Simulation summary

Compound & Case & Method & Remark & Result \\
\hline
InSb:Zn (F-43m, N_Zn = 9.0×10²⁰ cm⁻³, 6.25% of In sites) & non-SOC calculation, ordered array of charge-neutral dopants, undoped r2SCAN+rVV10 cell parameters & HSE06 on r2SCAN geometries & not checked against measurements & Fermi level penetration into the valence band (rigid bands of the pure host, same hole density) 0.313 eV; N(E_F) of the undoped host with rigid bands at the same hole concentration 4.7e+21 per eV per cm³ \\
Ca-substituted InAs (F-43m, In-site dopant fraction 6.25%, dopant concentration 1.1×10²¹ cm⁻³) & non-SOC calculation, ordered array of charge-neutral dopants, undoped r2SCAN+rVV10 cell parameters & LAK on r2SCAN geometries & not checked against measurements & Fermi energy measured down from the top of the valence band in the dopant-free host with as many holes and a uniform neutralizing background 0.271 eV \\
2H-WSe2 (P63/mmc) with Sb on 1% of the Se sites (3.2×10²⁰ cm⁻³) & bulk layered crystal, periodic array of neutral dopants, at the undoped r2SCAN+rVV10 lattice, no spin-orbit coupling & LAK on r2SCAN+rVV10 geometries & not checked against measurements & Fermi level penetration into the valence band (rigid bands of the pure host, same hole density) 0.207 eV; N(E_F) of the undoped host with rigid bands at the same hole concentration 2.4e+21 per eV per cm³ \\